First-principles data

1. LaCu2BiO2Se2 (P4mm): DFT-r2SCAN (remark: doubtful) hole eff. mass (directional harmonic avg.) 1.042 m0
2. ZrSc₄N₅ (I4/m, tetragonal), ε_biax = +1% in the (100) plane: r²SCAN+SOC DOS near EF (about ±0.2 eV) 0.145 states/eV per atom
3. 3R-MoSe₂ (R3m, rhombohedral), uniaxially strained by +2% along [0001], zero transverse strain: HSE06+D3 mean nearest-neighbour (NN) spacing 2.507 angstrom, shortest bond length from Se to its first coordination sphere 2.507 angstrom, longest Se–neighbour distance in the first coordination sphere 2.508 angstrom
4. Zn₂CdSeTe₂ (P3m1, trigonal), uniaxially strained by +1.5% along [112̄0]: Stillinger-Weber (force field) cell volume per atom 28.2 Å³/atom